DFT results

Formula  Space group  Functional  net magnetic moment μ [μB/atom]
CuPbRb2F6  No. 87  r²SCAN+U  0.00
VSc2Tl3S6  No. 12  r²SCAN  0.17
ZrAl2Sr3O9  No. 164  r²SCAN  0.13
Sc2VTe4  Cm  r²SCAN+rVV10  0.00
Pt5Co  No. 65  r²SCAN  0.60
MnNiPtIn  F-43m  r²SCAN  1.18
WKF6  No. 71  r²SCAN+U  0.12
UPa3Rb4S12  No. 229  r²SCAN+rVV10  0.00
Mn8WSc3  No. 1  r²SCAN  0.00
BaMn2(PO4)2  C2  r²SCAN+U  0.00
Ag2CeLaSb4  No. 99  r²SCAN+rVV10  0.10
In2FeTe4  No. 121  r²SCAN+rVV10  0.00
AlPdCoSc  No. 216  r²SCAN  0.00
MnCuSbO6  No. 102  r²SCAN+U  0.00
InCe3Tl3S8  No. 166  r²SCAN+rVV10  0.04
VZn2O4  No. 91  r²SCAN+U  0.00
Ti4FeS8  No. 12  r²SCAN  0.18
Cs3F5  No. 43  r²SCAN  0.00
Pt6CrZr  No. 123  r²SCAN  0.00
PtIrRhNi  No. 99  r²SCAN  0.00
Mg3Ti4(PO4)6  P-1  r²SCAN+U  0.11
Y6CoGa2  P-62m  r²SCAN  0.23
Mn4OF8  No. 9  r²SCAN+U  0.00
VNi2P2  P-3m1  r²SCAN  0.00
CeP2  Cc  r²SCAN  0.33
CaCu5-type Fe5Y  -  r²SCAN  2.03
Cu3Pd2Ni  No. 2  r²SCAN  0.00
CsLiGd2O4  Cmcm  r²SCAN  0.00
AuRhRuNb  No. 47  r²SCAN  0.09
La2Fe2S5  Cmc21  r²SCAN  0.00
MgMnP  P4/nmm  r²SCAN  0.00
ZrMnTlF7  No. 63  r²SCAN+U  0.00